First-principles data

orthorhombic CsRbCdH4 (cesium rubidium cadmium hydride) [Cmcm] by r²SCAN => energy above hull 41 meV/atom, cohesive energy 1.90 eV/atom, density 3.35 g/cm³
Rb2AgCuCl4 [Fddd] by r²SCAN+rVV10 => energy above hull 66 meV/atom, cohesive energy 3.19 eV/atom, density 3.62 g/cm³